First-principles data

compound & space group & case & method & substitution energy [eV] \\
\hline
BiIn$_3$Te$_4$ & Pmmn, no. 59 & Zn incorporated on the In sublattice (Zn$_{\mathrm{In}}$) (site 2 of 2), 1 of 12 replaced & r²SCAN & 0.4 \\